DFT results

crystal & symmetry & theory & calculated band gap [eV] \\
\hline
Lu3Sc3P2As3Sb & Cm, No. 8 & DFT-HSE06 & 0.00 \\
CaSbSe3 & R-3, No. 148 & HSE06+D3(BJ) & 2.15 \\
ordered Mg0.25Cd0.75Te & P-4m2, No. 115 & HSE12 & 2.18 \\
MgZnC2N4 & R-3m & evGW0@r²SCAN & 5.26 \\